DFT results

DFT (PBEsol) predicts that the band of the O-H stretch of hydrogen-bonded OH bonded to Si (one mode per cell) at the reacting site after the step Hf-O-H* + ZrCl4 → Hf-O-ZrCl3* + HCl (earlier: HfCl4 binds at O-H and loses Cl as HCl, then H2O replaces the grafted group's Cl with OH, releasing HCl (three times)) on α-cristobalite SiO2(101) with 4.9 single silanols per nm² (1.6 nm² cell) (remark: not checked against measurements; the product may have lower forms; rough, from few k-points) has an infrared intensity per cell, sum of the two in-plane polarizations of 1300 km/mol.
DFT (PBEsol) predicts that the band of the antisymmetric Si-H stretch of SiH3 bonded to Si (one mode per cell) at the reacting site after the step SiH3Cl(g) → SiH3* + Cl* (at two bonded surface atoms (bare Si and bare Si)) on Si(110) covered with hydrogen except at the reacting site (cell area 1.3 nm²) (remark: not checked against measurements; the product may have lower forms; rough, from few k-points) has an infrared intensity per cell, sum of the two in-plane polarizations of 85 km/mol.